Q: What does HSE06 give for orthorhombic La6In2GaGe (space group F222) (remark: doubtful: it includes the strain energy of another functional's geometry)?
A: The E_mix (ref. La3InGa and La3InGe, both Fmmm) is -4.61 meV per atom.